Within LAK on r²SCAN geometries, a Ga atom (bonded to 4 O; 3.75 Å from the defect) at an O vacancy with one H 2.9 Å away (charge -1; as H on metal; the missing O was bonded to 4 Ga; the metals nearest to the vacant site are Ga at 1.4 Å, Ga at 1.5 Å, Ga at 2.4 Å, Ga at 3.5 Å and Ga at 3.8 Å) in a-In-Ga-O (cation ratio In:Ga = 1:5) (remark: such values missed their lab check; a learned potential made the glass; metals trap two of the electrons, and in HSE06 such forms are almost never as stable as charge +1) is found to have a ⁷¹Ga quadrupole coupling constant (C_Q) of 32.0 MHz.